Calculated properties

r²SCAN+U predicts that InAlVF6 in P312 has a quadrupole coupling size (Al) of 1.09 MHz, a highest NQR line (Al) of 0.327 MHz, a field gradient Vzz (V) of 1.61 ×10²¹ V/m², a field gradient's asymmetry (V) of 0.00, a quadrupole coupling size (V) of 2.03 MHz and a highest NQR line (V) of 0.434 MHz.

DFT-r2SCAN predicts that Ba2Pt4In3Sb in P-4m2, No. 115 has a quadrupole coupling size (Sb) of 147 MHz and a highest NQR line (Sb) of 44.0 MHz.

DFT-r2SCAN predicts that Ba(BrO3)2 (barium bromate) in C2/c, No. 15 has a quadrupole coupling size (Br) of 343 MHz and a highest NQR line (Br) of 172 MHz.

DFT-r2SCAN gives ScZrSeS in R3m a quadrupole coupling size (Zr) of 5.01 MHz, a highest NQR line (Zr) of 1.50 MHz, a field gradient Vzz (Se) of 3.51 ×10²¹ V/m², a field gradient's asymmetry (Se) of 0.00, a field gradient Vzz (S) of -0.87 ×10²¹ V/m² and a field gradient's asymmetry (S) of 0.00.